Simulation summary

optB88-vdW gives Co3Pb2S2 (space group R-3m) a magnetic moment of 0.14 μB/atom.
DFT-PBEsol predicts that EuPtAlZn<sub>2</sub> (space group No. 44) has a magnetic moment of 1.37 μB/atom.
DFT-PBE gives L11 NiCu a magnetic moment of 0.10 μB/atom.
DFT-PBEsol predicts that Mo2NiCo (space group P3m1) has a magnetic moment of 0.17 μB/atom.
DFT-PBE gives rhombohedral BiFeO<sub>3</sub> (-3% biaxial strain in the (0001) plane) (remark: not the ground state) a magnetic moment of 0.67 μB/atom. As measured, BiFeO3 (perovskite) has a saturation moment per atom of 0.01 μB (in a saturating field, 5 K, weak ferromagnetism of canted antiferromagnet, epitaxial film, SQUID magnetometry).
DFT-PBEsol predicts that Fe3Al (space group Fm-3m) has a magnetic moment of 1.54 μB/atom. In the lab, Fe3Al (Fm-3m) shows a saturation moment per atom of 1.3 μB.
DFT-r2SCAN predicts that BaV<sub>2</sub>Sb<sub>2</sub>O<sub>7</sub> (space group No. 155) has a magnetic moment of 0.00 μB/atom.
DFT-PBE predicts that HfV<sub>3</sub>Si<sub>3</sub>Ge (space group No. 6) has a magnetic moment of 0.12 μB/atom.
DFT (LDA) gives TiVO<sub>4</sub> (space group No. 7) a magnetic moment of 0.16 μB/atom.
revPBE predicts that LaTiO<sub>3</sub> (space group No. 156) has a magnetic moment of 0.20 μB/atom. Measurements on LaTiO3 (phase not stated) find a saturation moment per atom of 0.0014 μB (polycrystal, 4.2 K, weak ferromagnet, approximate value).
DFT-PBEsol predicts that FePdNi (space group No. 44) (-3% uniaxial strain along [010], other dimensions held) has a magnetic moment of 1.23 μB/atom.
rev-vdW-DF2 gives WReS<sub>3</sub>Se (space group No. 156) a magnetic moment of 0.04 μB/atom.
DFT-PBEsol predicts that CoNiCu (space group No. 107) (-0.5% uniaxial strain along [110]) has a magnetic moment of 0.73 μB/atom.
DFT-PBEsol predicts that MnPtAs (space group No. 216) (spins alternating (001) planes) has a magnetic moment of 0.00 μB/atom.
WC predicts that rutile VO2 (space group P42/mnm) has a magnetic moment of 0.33 μB/atom.
DFT-PBE gives Mn<sub>2</sub>OSe (space group No. 166) (at 15 GPa) a magnetic moment of 1.85 μB/atom.
LAK predicts that Cr<sub>3</sub>Se<sub>4</sub> (space group No. 12) (on the lattice of Cr3Te4) has a magnetic moment of 1.43 μB/atom.
DFT-PBEsol predicts that YMnSi (space group No. 129) has a magnetic moment of 0.62 μB/atom.
DFT-PBE gives cubic Mo<sub>4</sub>GaSe<sub>8</sub> (+1.6% biaxial strain in the (001) plane) (remark: doubtful: the smearing may have much effect on the result) a magnetic moment of 0.08 μB/atom.
revTPSS predicts that B20 MnSi (+1% biaxial strain in the (001) plane, other dimensions held) has a magnetic moment of 0.50 μB/atom. When unstrained MnSi (B20, P213) is measured, the saturation moment per atom is 0.2 μB (spontaneous moment per Mn; helimagnetic in zero field).
DFT-PBEsol predicts that a free-standing 2D crystal of VSnS<sub>4</sub> has a magnetic moment of 0.11 μB/atom.
DFT-PBEsol predicts that Ba2ZrFeO6 (space group Fm-3m) (at 6 GPa) has a magnetic moment of 0.20 μB/atom.
DFT-r2SCAN predicts that ZnCo<sub>2</sub>Mn<sub>2</sub>O<sub>8</sub> (space group No. 5) has a magnetic moment of 0.54 μB/atom.
DFT (LDA) predicts that KCoO<sub>2</sub> (space group No. 67) (+3% biaxial strain in the (001) plane) has a magnetic moment of 0.00 μB/atom.